DFT results

formula & symmetry & system & theory & remark & electron affinity [eV] \\
\hline
(010) CsVO$_{3}$ surface & Pbcm, No. 57 & 6.1 Å thick film & HSEsol & - & 2.40 \\
(010) Ba$_{2}$Cu$_{2}$HfS$_{5}$ surface & C2/m, No. 12 & 7.8 Å thick film & GGA-PBEsol & - & 2.93 \\
Sn2STe & Pmc21 & (010) surface, 13.8 Å film & DFT-LDA & - & 4.54 \\
(100) Be$_{2}$Zn$_{3}$SSe$_{4}$ surface & I$\bar{4}$m2, No. 119 & 7.6 Å thick film & GGA-PBEsol & - & 3.41 \\
(11$\bar{2}$0) Ba$_{2}$BiI surface & R$\bar{3}$m, No. 166 & 12.6 Å thick film & HSE & - & 2.33 \\
Cu$_{2}$MoSe$_{4}$ & P$\bar{4}$2m, No. 111 & 2D form, 1 monolayer & LAK & - & 4.27 \\
Pb4SnSSe4 & I4/m & (100) surface, 9.5 Å film & HSE & - & 3.47 \\
(110) Mg$_{2}$TaN$_{3}$ surface & C2/c, No. 15 & 9.9 Å thick film & vdW-DF-C09 & - & 2.30 \\
ZrPtSSe$_{3}$ & Pm, No. 6 & 2D form, 3L & HSE06+D3 & doubtful & 4.59 \\
Sr2RuH6 & Fm-3m & (110) surface, 8.0 Å film & HISS & - & 1.86 \\
ZrTeS4 & P2/m & sheet, 2 layers & DFT-LDA & - & 5.08 \\
MgAl$_{2}$Se$_{4}$ & - & 2D form & HISS & - & 3.12 \\
(101) RaCd$_{2}$P$_{2}$ surface & I4/mmm, No. 139 & 12.2 Å thick film & mTASK & - & 2.30 \\
(010) Ga$_{4}$NP$_{2}$As surface & Cm, No. 8 & 7.4 Å thick film & r2SCAN+D4 & - & 3.85 \\
(110) AgInHfS$_{3}$ surface & Cmcm, No. 63 & 10.5 Å thick film & r²SCAN & - & 4.25 \\
(11$\bar{2}$0) ordered Cd$_{0.5}$Hg$_{0.5}$Te surface & P3m1, No. 156 & 9.2 Å thick film & r2SCAN+rVV10 & - & 4.00 \\
(11$\bar{2}$0) CsSrBr$_{3}$ surface & R3c, No. 161 & 16.7 Å thick film & HSE & - & 2.02 \\
(11$\bar{2}$0) In$_{4}$AlP$_{4}$Sb surface & Cm, No. 8 & 8.4 Å thick film & HSE & - & 3.69 \\
GaSeF & Pnnm, No. 58 & 2D form, 2L & PBEsol+D3(BJ) & - & 4.74 \\
(110) cubic double perovskite Cs$_{2}$KInCl$_{6}$ surface & - & 7.7 Å thick film & r²SCAN & - & 2.61 \\
(10$\bar{1}$0) SnBr$_{2}$ surface & P6$_{3}$/m, No. 176 & 14.3 Å thick film & HSE & - & 3.41 \\
(11$\bar{2}$0) Pb$_{2}$TaRuO$_{6}$ surface & R$\bar{3}$, No. 148 & 8.5 Å thick film & r²SCAN & - & 4.36 \\
Pt$_{4}$S$_{3}$Se$_{3}$Te$_{2}$ & Cm, No. 8 & 2D form, 2L & HSE06+D3(BJ) & doubtful & 5.26 \\
Mg$_{2}$SeI$_{2}$ & - & Se-site Cl (Cl$_{\mathrm{Se}}$) in a sheet, 1 out of 9 & HISS & - & 3.01 \\